Computed values

Q: What does DFT (r2SCAN) give for SrZrSO₆ (space group P312) (under +1.2% shear between [11-20] and [0001])?
A: The static dielectric constant is 17.2.

Q: What does optB86b-vdW give for hafnium cobalt nitride (Hf₂CoN) (space group Cmcm) (remark: doubtful: it includes the strain energy of another functional's geometry)?
A: The formation energy is -1.08 eV/atom.